{"compound": "the reactant complex of the gas-phase ligand exchange Cu(P(CH3)3)(acac) + BH3 → CuH(P(CH3)3) + BH2OC(CH3)(CHC(CH3)(O))", "system": "singlet; acac: acetylacetonate", "method": "r²SCAN-D4//ωB97X-D3(BJ)", "remark": "not checked against measurements", "H_rel (298 K, separated reactants as zero) [kJ/mol]": -115.4}